Calculated properties

DFT (r2SCAN) predicts that F on O's site in monoclinic HfO2 (P21/c) (charge -1, at a 3-fold site of O, C1 symmetry, atom: the defect's F, with 3 Hf and 2 O as neighbours) has a maximum eigenvalue of the atom's 3×3 on-site Hessian block (all other atoms frozen) of 13.7 eV/Å², an on-site IFC (intermediate axis, other atoms fixed) of 8.56 eV/Å² and an on-site force constant along the softest direction (all other atoms fixed) of 3.29 eV/Å².
DFT (r2SCAN) gives N incorporated on the O sublattice adjacent to a F interstitial in alpha-quartz SiO2 (No. 154) (charge 0, C1 symmetry, atom: the defect's F, with 1 N, 7 O and 4 Si as neighbours) a maximum eigenvalue of the atom's 3×3 on-site Hessian block (all other atoms frozen) of 32.5 eV/Å², an on-site IFC (intermediate axis, other atoms fixed) of 4.12 eV/Å² and an on-site force constant along the softest direction (all other atoms fixed) of 1.91 eV/Å².